Calculated properties

Within vdW-DF2, C2H4 adsorbed on bare Pt(111) (coverage 0.94 per nm², intact) is found to have a minimum C-Pt distance between adsorbate C and surface Pt of 2.17 Å.